compound  system  functional  remark  E_seg vs. substitutional solute in bulk Cu (E_seg < 0: segregation favored) [eV]
P at the Σ9 (114)[1-10] symmetric tilt grain boundary in fcc Cu  substituting for Cu 2.1 Å from the boundary plane, one solute atom per 1.08 nm²  DFT-r2SCAN  this method missed its lab check  -0.20